Calculated properties

According to PBEsol ΔSCF on HSE06 geometries, an O atom (bonded to 1 H at 0.96 Å and 2 Hf at 2.13 to 2.18 Å; bonded to the added H; 2.3 Å into the amorphous HfO2 from the interface) at an O vacancy with added H (charge +1; 1.7 Å into the amorphous HfO2 from the interface) in a stack of HfO2 on Si(001) (remark: atoms' shifts narrowly missed their lab check; one small model of the interface; atoms move off their sites; the passivant doesn't stay bonded at the defect) has a defect-induced shift in the O 1s binding energy of the same atom of 2.20 eV, an initial-state component of the O 1s CLS vs. the same atom in the defect-free cell of 1.51 eV and a final-state contribution to the O 1s core-level shift relative to the same atom without the defect of 0.69 eV. At the DFT-HSE06 level, As on the O site in bixbyite In$_{2}$O$_{3}$ (charge +2, spin 1/2, about C1 symmetry, nucleus: O with 1 As at 1.79 Å and 2 In at 2.23 to 2.24 Å, 1.79 Å from the atom with the most spin) (remark: this charge is never the stable one) shows a smallest-magnitude principal value of the ¹⁷O hyperfine tensor of 4.59 MHz, an intermediate-magnitude principal value of the ¹⁷O hyperfine tensor of 7.26 MHz, a ¹⁷O principal hyperfine coupling constant (largest in magnitude) of -39.1 MHz and a core contribution to the ¹⁷O Fermi contact term of 11.2 MHz. According to DFT-HSE06, C on the N site next to C on the N site in wurtzite AlN (charge +1, spin 1/2, about Cs symmetry, nucleus: N with 4 Al at 1.86 to 1.90 Å, 3.16 Å from the atom with the most spin, mean of 2 alike) (remark: this charge is never the stable one) has a p-projected spin magnetization within the atom's PAW sphere of 0.017 electrons. According to PBEsol on HSE06 geometries, Sn on the Si site next to Hf on the Si site in α-quartz SiO$_{2}$ (P3$_{2}$21, #154) (charge -1, spin 1/2, about C1 symmetry, nucleus: O with 1 Si at 1.58 Å and 1 Sn at 2.02 Å, 2.02 Å from the atom with the most spin) (remark: a lower, rearranged state exists) has an isotropic part of the ¹⁷O hyperfine tensor of -114 MHz, an axial component of the ¹⁷O hyperfine tensor, (A∥ − A$_{iso}$)/2 of -24.5 MHz, an electric quadrupole interaction constant eQV_zz/h of O-17 of 3.81 MHz and a spin density integrated over the atom's Voronoi cell of 0.161 electrons. At the r2SCAN+rVV10 level, the etch step (*Ge)2(*GeH)Si(OH) + HF(g) → (*Ge)(*GeH)SiF(OH) + *GeH (HF breaking the Si-Ge back bond) on Si0.5Ge0.5(100), with OH on each dimer's Si and H on its Ge, on alternate sides of the row (at the Si that starts bonded to O at 1.66, Ge at 2.38, Ge at 2.39 and Ge at 2.46 Å, whose 2.38 Å bond breaks, 1.22 nm² cell) (remark: its k-points omit Γ, so the gap may be too wide; one random arrangement of the alloy) shows an E$_{HOMO}$ − E$_{vac}$ of the slab before reaction of -4.72 eV and an E$_{LUMO}$ (slab, before reaction, vs. vacuum) of -3.23 eV. At the DFT-HSE06 level, Ir on the Al site in corundum (Al$_{2}$O$_{3}$) (charge +1, spin 1/2, about C3 symmetry, nucleus: Al with 6 O at 1.81 to 2.07 Å, 2.72 Å from the atom with the most spin) (remark: the isotropic part lacks core polarization) shows a principal ²⁷Al hyperfine coupling of smallest magnitude of 3.76 MHz, an aluminum-27 A-tensor principal value ranked second by magnitude of 3.76 MHz and a largest-magnitude principal component of A(²⁷Al) of 7.13 MHz. At the DD-PBE0 level, O vacancy in amorphous In–Al–Zn–O with a cation ratio In:Al:Zn of 3:1:2 (remark: a learned potential made the glass; not checked against measurements; in r2SCAN it would probably ionise first at most sites; a larger cell would probably lower r2SCAN's barrier at most sites) shows a standard deviation across sites of the minimum activation energy for a single vacancy jump, in the 0 charge state of 0.50 eV. According to HSE06 on r2SCAN geometries, As on Si's site at the Si core of the basal 90° Shockley partial in SiC (P63mc) (4H polytype, Burgers vector 1/3⟨1-100⟩, line along ⟨11-20⟩, glide plane (0001), core structure: glide set, with the double-period reconstruction, one defect per 12.3 Å of line) (remark: the same calculation in r2SCAN missed its lab check in Si) has a segregation energy to the dislocation for charge state +1, sign chosen so that positive means attraction of 0.89 eV. According to r2SCAN+rVV10 with HSE06 band edges, Mg on the Sb site in BiSbTe$_{3}$ (P2/m, #10) (an ordered alloy, with the pure elements as reservoirs) (remark: an unsure finite-size correction; not checked against measurements) has a defect formation enthalpy with the Fermi energy at midgap of -1.66 eV and an equilibrium charge state for a mid-gap Fermi level of -1 e. According to r2SCAN+rVV10 on r2SCAN geometries, an Zn atom added to borophosphosilicate glass (3 B : 2 P : 14 Si) (charge +2, Fermi level at mid-gap, mean over cells' lowest sites) (remark: not checked against measurements; the glass is a bond-switching model) has a solution energy referenced to bulk Zn of 1.64 eV and a solution energy (atomic Zn reference) of -0.04 eV. According to DFT-HSE06, Os on Ge's site in diamond-cubic Ge (Fd-3m) (in its lowest form at each charge) (remark: a charge isn't stable at this strain) has a (0/-1) charge transition level above the VBM at -1.5% hydrostatic volume change of 0.809 eV, a (0/-1) charge transition level above the VBM at +1.5% hydrostatic volume change of 0.783 eV, a defect level (0/-1) above E$_{v}$ with +2% biaxial strain in the (001) plane, in the energetically preferred orientation of 0.538 eV, a CTL (0/-1) from the valence band edge at -1% strain, [110] uniaxial loading, most favourable orientation of 0.715 eV and a CTL (0/-1) from the valence band edge at +1% strain, [110] uniaxial loading, most favourable orientation of 0.701 eV. At the r2SCAN+rVV10 level, dicobalt hexacarbonyl tert-butylacetylene adsorbed on bare GaAs(110) (coverage 0.74 per nm², intact) shows a sum of the net atomic Bader charges over the adsorbate of -0.09 e and a shift in the local vacuum level above the surface upon adsorption of 0.00 eV. According to RPBE//r2SCAN+rVV10, the ligand transfer F* + B(CH3)3 → CH3* + BF(CH3)2, which hands CH3 to a top Ga atom (originally bonded to 5 F) on GaF3(01-12) at its fivefold site (2.01 nm² cell) (remark: r2SCAN+rVV10 missed its lab check on barriers; a lower path may exist) has an energy barrier from the adsorbed state of 0.40 eV, a transition-state energy relative to the separated reactants of 0.67 eV and an E$_{a}$,rev (from the adsorbed products) of 0.86 eV. According to RPBE//rev-vdW-DF2, CN on nickel-terminated δ-Ni$_{2}$Si(100) (axes b < a < c) with a pre-existing silicon coverage of 7.6 atoms per nm² (1.05 nm² cell) (remark: the same calculation in rev-vdW-DF2 missed its lab check on clean surfaces) has a ΔE$_{form}$ with CH$_{4}$, NH$_{3}$ and H$_{2}$ gases as the energy reference of 3.05 eV and a change in adsorption energy relative to the clean surface (positive = weaker binding) of 0.61 eV. At the DFT-r2SCAN level, an O atom (bonded to 4 Zn; 3.38 Å from the defect) at interstitial H (charge +1; as a hydroxyl; nearest metals Zn at 2.4 Å, Zn at 2.4 Å, Zn at 2.5 Å, Zn at 2.6 Å and Zn at 2.8 Å) in amorphous Ga-Zn-O with Ga:Zn = 1:5 (remark: such values missed their lab check; a learned potential made the glass; includes a lasting rearrangement of the glass; the sign means little, as η is near 1) shows a C_Q (e²qQ/h) of ¹⁷O of -1.14 MHz and an electric field gradient asymmetry parameter of 0.92. At the r2SCAN+rVV10 on rev-vdW-DF2 geometries level, an ordered monolayer of the alcohol C8H18O (R-OH → RO* + H*, R = octyl, H* on a surface anion) on bare RuO2(110) (5.1 molecules per nm², 2 per cell) (remark: not checked against measurements; r2SCAN+rVV10's magnetism here may be an artefact) shows a WF of the uncoated surface of 5.61 eV.